Calculated properties

Compound; Space group; System; Functional; Remark; Result
V_O in a-In-Ga-Zn-O (In:Ga:Zn = 2:1:2); -; S4 (161-atom structural model); DD-PBE0; "a learned potential made the glass; not checked against measurements; corrected for the glass's own relaxation"; long-range diffusion barrier relative to the most stable site, q = +2 1.46 eV
CaF2-type nickel disilicide; -; vacancy-assisted diffusion of substitutional arsenic on silicon sites, path: the lowest for long-range travel; RPBE; not checked against measurements; "lowest principal value of the elastic dipole difference, saddle point minus orientation-averaged ground state (positive = expansive) 0.4 eV; intermediate principal value of the saddle-point elastic dipole tensor relative to the orientation-averaged ground state (positive = expansive) 1.7 eV; largest principal value of the saddle-point elastic dipole tensor relative to the orientationally averaged ground-state dipole tensor (positive for lattice expansion) 4.6 eV"
gas-phase reaction SeHCl → SeH + Cl; -; -; a collision-limit estimate on CCSD(T)//PBE0-D3(BJ); not checked against measurements; "log10 k_∞ (s⁻¹), upper bound, 200 °C -10.9; log10 k_∞ (s⁻¹), upper bound, 300 °C -6.3; log10 k_∞ (s⁻¹), upper bound, 400 °C -3.1"
decomposition of surface-bound Co(CH2CHCH)(CO)3 to surface-bound Co(CO)3 and CH2CHCH on silicon-terminated CoSi2(111); -; -; harmonic transition-state theory on r2SCAN+rVV10//rev-vdW-DF2; "the same calculation in rev-vdW-DF2 missed its lab check on barriers; further bonds break past the saddle"; "lg(k_fwd/s⁻¹) at 200 °C 7.9; lg(k_fwd/s⁻¹) at 300 °C 8.8; lg(k_fwd/s⁻¹) at 400 °C 9.3; lg(k_rev/s⁻¹) at 300 °C, site-normalised, unit coverages 5.3"
thermal ALD of molybdenum on Mo(110) with MoO2I2 as the precursor, followed by CH3CH2I and then H2; -; doses: 10 Pa for 2 s then 100 Pa for 10 s then 100 Pa for 10 s, with 5 s purges; a mean-field microkinetic model on r2SCAN+rVV10//rev-vdW-DF2 (worse than guessing on published processes); "this model missed its lab check; saturation is unsure, as dense layers rebuild the surface; no growth of Mo; that may be false, as this functional puts deposition too far uphill"; "net Mo gain per ALD cycle at a substrate temperature of 200 °C 0.00 atoms/nm²; net Mo gain per ALD cycle at a substrate temperature of 300 °C 0.00 atoms/nm²"
electron-induced dipolar dissociation of gaseous RhO3 into O⁻ and RhO2⁺; -; -; B2GP-PLYP-D3(BJ)//ωB97X-D3(BJ); not checked against measurements; 0 K thermochemical threshold energy 11.69 eV
Al substituting for Ru at the metastable form of the coincidence interface of RuAl(110) with O-terminated α-quartz SiO2(0001); -; substituting on the most open Ru site, one antisite atom per 1.26 nm², matched at 10:6 surface cells, rotated by 0°, SiO2 strained by 1.1% and -1%; r2SCAN meta-GGA; "not checked against measurements; an idealized interface, with no sites tried inside the SiO2; the partner has distorted; the clean interface may be only metastable; may not be fully relaxed; the host has moments that may be an artifact; the interface was relaxed in a higher electronic state"; ΔE_seg from a substitutional site in bulk RuAl (negative = attractive) -2.62 eV
the reaction CHCCHCCF2* → CCCHCCF2* + H* on Al-terminated θ-CuAl2(001); -; -; harmonic transition-state theory on optB88-vdW//rev-vdW-DF2; the same calculation in rev-vdW-DF2 missed its lab check on barriers; "lg(k_fwd/s⁻¹) at 200 °C -0.4; lg(k_fwd/s⁻¹) at 300 °C 1.9; lg(k_fwd/s⁻¹) at 400 °C 3.6; lg(k_rev/s⁻¹) at 300 °C, site-normalised, unit coverages 5.2; log₁₀ of the surface reaction probability per collision from the gas phase at 300 °C 0.0"
single Co adatom on the Rh(111) surface; -; not reacted with the substrate; RPBE; the same calculation in r2SCAN+rVV10 missed its lab check; energy required to remove the adatom from the surface to vacuum as a free atom 3.19 eV
6-cation-layer brookite TiO2(100) slab in vacuum; -; orientation given for a 9.2 × 5.4 × 5.1 Å bulk cell, each surface carrying 1 adsorbed H2O per 28 Å²; r2SCAN+rVV10; not checked against measurements; "bulk-referenced out-of-plane strain between cation planes 1 and 2 (labeled from the surface, two-face average) -2.3 %; bulk-referenced out-of-plane strain between cation planes 2 and 3 (labeled from the surface, two-face average) 0.0 %; bulk-referenced out-of-plane strain between cation planes 3 and 4 (labeled from the surface, two-face average) -0.8 %"
RuTi; Pm-3m, #221; aluminum diffusing by the vacancy mechanism, replacing titanium, with a titanium-site vacancy as its partner; RPBE on r2SCAN geometries; "not checked against measurements; an upper bound; activation energies built on it missed their lab check"; "barrier to long-range 3D migration 2.50 eV; highest saddle-point energy for solute jumps, relative to the most stable solute–vacancy pair 2.13 eV"
isolated slab with 5 metal-atom layers built from bulk antipolar Pbca ZrO2 in the (211) orientation; -; clean surfaces, biaxial strain ε = +1.5%, indices of the 10.1 × 5.3 × 5.1 Å bulk cell; r2SCAN+rVV10; "the same calculation in HSE06 missed its lab check; the k-mesh can miss a band edge"; ionization energy from the bulk VBM averaged over both surfaces 7.27 eV
amorphous In-Zn oxide (In:Zn = 1:3); -; "O atom (bonded to 1 In and 3 Zn; to 1 In and 4 Zn without the defect; 3.80 Å from the defect) at an O vacancy holding one H (charge -1; as H on metal; the missing O was bonded to 1 In and 3 Zn; nearest metals In at 1.4 Å, Zn at 1.8 Å, Zn at 2.1 Å, Zn at 2.7 Å and Zn at 3.3 Å)"; LAK on r2SCAN geometries; "such values missed their lab check; a learned potential made the glass; it may ionize in a larger cell; metals trap two of the electrons, and in HSE06 such forms are almost never as stable as charge +1"; ¹⁷O NMR quadrupolar coupling parameter C_Q 2.27 MHz
amorphous InGaZnO4; -; "O atom (bonded to 1 Ga and 2 Zn; to 1 Ga and 3 Zn without the defect; 2.69 Å from the defect) at an O vacancy holding two H (charge +2; as one H on metal and a hydroxyl; the missing O was bonded to 1 In, 1 Ga and 1 Zn; nearest metals Ga at 1.8 Å, In at 2.4 Å, Zn at 2.5 Å, Zn at 3.0 Å and Ga at 3.6 Å)"; LAK on r2SCAN geometries; "such values missed their lab check; a learned potential made the glass"; ¹⁷O NMR quadrupolar coupling parameter C_Q 3.70 MHz
amorphous Si3N4 surface with 4.3 NH2 nm⁻² and 4.3 NH nm⁻²; -; pinacolborane adsorbed, 1.16 nm² surface unit cell, gas-phase pressure of 10 Pa; transition-state theory on ωB97M-V//r2SCAN+rVV10; "not checked against measurements; one patch of a glass that a learned potential made; the slab has a lower form"; log10(equilibrium coverage) of the molecularly adsorbed species at 250 °C, as a fraction of sites and with reactions neglected -5.5
aqueous Si(NH2)3-CH2SiH3 + HF2⁻ reaction (Si–C cleavage, SiCN cluster model); -; plus 3 explicit H2O, etchant conc. 1 M, proceeding associatively; B3LYP-D4/C-PCM; "this method missed its lab check; probably overstates the barrier, as another protonated group would leave first"; Gibbs energy change at 25 °C on going from the structure at the foot of the ωB97M-V barrier to the one at its top 144.7 kJ/mol